Simulation summary

At the r2SCAN meta-GGA level, a substitutional Rh atom (Rh_{Ni}) in nickel (1 out of 27) shows a substitution energy E_sub of 0.1 eV.

At the r2SCAN+D3(BJ) level, Nb on the Cu site (Nb_{Cu}) in L21 TiCu2Al (1 out of 16) shows a substitution energy E_sub of 1.3 eV.

According to PET-OMat-S+D3(BJ) (machine-learned potential), Ba substituting for Sr in CsSrF3 (Pm-3m) (1 in 8) has a substitution energy E_sub of 0.8 eV.

According to HSE06 hybrid DFT, Fe on the Hg site (Fe_{Hg}) in wurtzite-stannite Cu2HgSiSe4 (1 out of 4) has a substitution energy E_sub of -0.7 eV.

At the AM05 level, Sb on the Ge site (Sb_{Ge}) (site 1 of 4) in Sn2Si5Ge7 (#119) (1 out of 14) shows a substitution energy E_sub of 0.9 eV.

According to r2SCAN meta-GGA, Lu substituting for Ce in CeNi2Al3 (P6/mmm) (1 in 6) has a substitution energy E_sub of -0.1 eV.

At the TM level, Hf on the Ti site (Hf_{Ti}) (site 1 of 2) in SrTi4O8 (#166) (1 out of 8) (remark: doubtful: it includes the strain energy of another functional's geometry) shows a substitution energy E_sub of -0.6 eV.

At the PET-OMat-S (machine-learned potential) level, Li on the Co site (Li_{Co}) in Ta2Co (#140) (1 out of 8) shows a substitution energy E_sub of 2.4 eV.

At the r2SCAN+D3(BJ)-ATM level, Sc substituting for Hf in Hf2Ti2Al3 (Cmmm) (1 in 8) shows a substitution energy E_sub of 0.3 eV.

At the MACE-MPA-0 (machine-learned potential) level, Nb on the Ga site (Nb_{Ga}) in hexagonal YGaO3 (#185) (1 out of 6) shows a substitution energy E_sub of -0.1 eV.

At the MACE-MPA-0 (machine-learned potential) level, W on the Ti site (W_{Ti}) in TiMn3Ir2Al2 (#115) (1 out of 4) shows a substitution energy E_sub of 1.3 eV.

At the SevenNet-l3i5 (machine-learned potential) level, Al on the Pb site (Al_{Pb}) (3-fold site) in lead tetroxide (#135) (1 out of 12) shows a substitution energy E_sub of -3.6 eV.

At the DFT (PBEsol) level, Ga substituting for Mg in Ca2MgO3 (P-3m1) (1 in 4) (remark: doubtful) shows a substitution energy E_sub of 3.8 eV.

At the r2SCAN meta-GGA level, Cu on the Cd site (Cu_{Cd}) in Ag2CdSiS4 (#31) (1 out of 4) shows a substitution energy E_sub of 1.5 eV.

At the r2SCAN+rVV10 level, Fe substituting for Al (site 1 of 2) in In4Al2P3As3 (P3m1) (1 in 8) shows a substitution energy E_sub of 2.1 eV.

According to DFT (PBEsol), Mg on the Sc site (Mg_{Sc}) in ScRh3B4 (#176) (1 out of 4) has a substitution energy E_sub of 2.1 eV.

According to DFT-LDA, W substituting for Nb in BiNbO4 (C2/c) (1 in 4) (remark: doubtful: it includes the strain energy of another functional's geometry) has a substitution energy E_sub of 3.0 eV.

At the DFT-LDA level, O on the B site (O_{B}) in AlB2-type scandium diboride (#191) (1 out of 16) shows a substitution energy E_sub of -1.2 eV.

At the DFT (PBEsol) level, Cd on the Al site (Cd_{Al}) (site 1 of 2) in Ti2Ru5Al3 (#2) (1 out of 9) shows a substitution energy E_sub of 2.8 eV.

According to DFT (PBEsol), Sb on the Sn site (Sb_{Sn}) (next to 11 Ag and 1 Sn) in Ag8Sn3 (#12) (1 out of 9) has a substitution energy E_sub of 0.3 eV.

According to TM, Cd on the In site (Cd_{In}) (site 1 of 2) in Mg12AuIn3 (#123) (1 out of 6) (remark: doubtful: it includes the strain energy of another functional's geometry) has a substitution energy E_sub of 0.2 eV.

According to HSE06 hybrid DFT, La substituting for Y in YFeC (P42/mmc) (1 in 8) (remark: doubtful) has a substitution energy E_sub of 0.7 eV.

At the r2SCAN+rVV10 level, Co on the Cu site (Co_{Cu}) in stannite Cu2ZnGeTe4 (1 out of 8) (remark: doubtful: it includes the strain energy of another functional's geometry) shows a substitution energy E_sub of 0.7 eV.

At the WC level, Hg on the Al site (Hg_{Al}) in LiAlSi2O6 (#21) (1 out of 4) (remark: doubtful: it includes the strain energy of another functional's geometry) shows a substitution energy E_sub of 9.0 eV.

At the DFT (PBEsol) level, Sr on the La site (Sr_{La}) in CaLaPdCu (#216) (1 out of 8) (remark: doubtful) shows a substitution energy E_sub of 0.4 eV.

At the MACE-MPA-0 (machine-learned potential) level, Br on the Se site (Br_{Se}) in PbSnSSe (#11) (1 out of 8) shows a substitution energy E_sub of -0.3 eV.

At the SOGGA11 level, Al on the Pt site (Al_{Pt}) in TaPt2 (#139) (1 out of 18) (remark: doubtful: it includes the strain energy of another functional's geometry) shows a substitution energy E_sub of 0.0 eV.

According to OFR2, Pt substituting for Rh in RhNi3Al4 (P4/mmm) (1 in 4) (remark: doubtful: it includes the strain energy of another functional's geometry) has a substitution energy E_sub of 0.3 eV.

At the HSE06+D3(BJ) level, P on the S site (P_{S}) (next to 2 In and 1 Sc) in ScInS3 (#9) (1 out of 18) shows a substitution energy E_sub of 2.8 eV.

According to PET-MAD-S 1.6 (machine-learned potential), Pt on the Pd site (Pt_{Pd}) (site 1 of 3) in Pd3Ni5Ge4 (#6) (1 out of 6) has a substitution energy E_sub of 0.1 eV.

According to r2SCAN meta-GGA, As substituting for Se in Cu2HgGeS3Se (Cm) (1 in 4) has a substitution energy E_sub of 0.9 eV.

At the r2SCAN+D3(BJ)-ATM level, As on the Si site (As_{Si}) (next to 3 Mo, 5 Si and 2 W) in W3MoGe2Si6 (#12) (1 out of 18) shows a substitution energy E_sub of 1.1 eV.